{"compound": "MgCr2O4", "space_group": "Fd-3m", "method": "r²SCAN+D4", "lattice constant a [Å]": 8.416, "observed": "a = 8.32 Å (H1_1 (spinel type), diffraction)"}
{"compound": "CaCu5-type LaNi5", "space_group": "P6/mmm, No. 191", "method": "vdW-DF2", "elastic constant C33 [GPa]": 205, "elastic constant C44 [GPa]": 46.2, "elastic constant C66 [GPa]": 34.5, "observed": "C33 = 230 GPa (hexagonal), C44 = 59.9 GPa (hexagonal)"}